First-principles data

[SCAN] 2H-vanadium diselenide: magnetic moment per atom = 0.33 μB/atom
[r2SCAN] Lu2NS (#194): phonon resistivity ρph perpendicular to c at T = 300 K = 23.93 uOhm cm, phonon-limited resistivity along the c axis at 300 K = 127.3 uOhm cm, dimensionless electron–phonon coupling λel-ph = 0.547, electron MFP at 300 K = 5.305 nm
[r2SCAN+D4] BaAl2O4 (barium aluminate) (#40): min. optical phonon freq. at Γ (imag. as negative) = 37.24 1/cm, orientationally averaged electronic relative permittivity εr,∞ = 2.876, direction-averaged n(0) = 1.696; vs measured: BaAl2O4 (P63): refractive index = 1.683 (at 589 nm)
[vdW-DF-cx] Al3PAs2 (P63mc), -1% uniaxial strain along [1-100]: calculated minimum direct band gap = 1.970 eV
[MACE-MPA-0 (machine-learned potential)] ScTiSnN (#186): c44 = 73.16 GPa, Hill-averaged Poisson ratio = 0.224, longitudinal sound velocity vl (polycrystalline) = 5.851 km/s, polycrystalline shear wave velocity = 3.491 km/s, elastic Debye temperature θD = 459.8 K
[rigid-ion Morse (force field)] reidite (zirconium silicate), +1.6% isotropic strain within the (001) plane: min. optical phonon freq. at Γ (imag. as negative) = 234.4 1/cm
[PBEsol] WIr5Al4 (#123): min. optical phonon freq. at Γ (imag. as negative) = 59.91 1/cm, phonon resistivity ρph perpendicular to c at T = 300 K = 10.20 uOhm cm, phonon-limited resistivity along the c axis at 300 K = 11.01 uOhm cm, dimensionless electron–phonon coupling λel-ph = 0.475, electron MFP at 300 K = 26.48 nm
[optPBE-vdW] Sc3Ru2Si (#123): electronic DOS in a window of about ±0.2 eV centered on the Fermi energy = 0.384 states/eV per atom
[HISS+SOC] KAuI2 (P63/mmc): c13 = 7.14 GPa, c33 = 19.11 GPa, c44 = 0.69 GPa, Hill-averaged Poisson ratio = 0.414, longitudinal sound velocity vl (polycrystalline) = 1.545 km/s, polycrystalline shear wave velocity = 0.592 km/s
[PBEsol] SrMgCu2Ga2 (P-3m1): volume per atom = 19.1 A^3/atom
[HISS] TiPdAl (#194): electronic DOS in a window of about ±0.2 eV centered on the Fermi energy = 0.449 states/eV per atom
[PBEsol] CdMgSSe (#160), +0.75% isotropic strain within the (0001) plane (remark: without LO-TO splitting): ω_max(Γ) = 355 1/cm
[HSE06] CdZr3N (#47): min. optical phonon freq. at Γ (imag. as negative) = 92.11 1/cm
[BEEF-vdW] HfZrMoIr (#216): volume per atom = 18.0 A^3/atom
[r2SCAN] Al7P2AsSb4 (#160) (remark: doubtful: two programs disagree under PBEsol): lattice constant c = 71.83 Å
[BEEF-vdW] Hf3ZrS8 (#164): min. optical phonon freq. at Γ (imag. as negative) = 52.53 1/cm
[r2SCAN] YMgLaAg (#216): volume per atom = 27.7 A^3/atom
[r2SCAN] K2PbBi2 (#72): mass density = 5.309 g/cm³, mean nearest-neighbour distance = 3.269 Å, length of lattice vector a = 7.655 Å, length of lattice vector b = 14.73 Å, lattice constant c = 7.802 Å, average distance from Bi to its 2 nearest neighbors = 3.018 Å
[r2SCAN] CaAuP (P63/mmc): incompressibility = 77 GPa
[PBEsol] HfTiInN (#164): calculated electronic band gap = 0.00 eV
[PBEsol] Ba2ZrGeO6 (#225): mass density = 6.791 g/cm³, mean nearest-neighbour distance = 2.133 Å, length of lattice vector a = 8.056 Å, avg. NN distance at the Ge site (6 neighbors) = 1.934 Å
[r2SCAN] Cu10CoNi (#139) (remark: without LO-TO splitting): ω_max(Γ) = 262 1/cm
[optB88-vdW] Ti3Pt2Ga (#123): electronic DOS in a window of about ±0.2 eV centered on the Fermi energy = 1.034 states/eV per atom
[r2SCAN+rVV10] SnSi6C (#6), -2.25% biaxial strain parallel to (100), zero out-of-plane strain: strain energy = 15.34 meV/atom, average in-plane normal stress (+ tensile, − compressive) = -6.220 GPa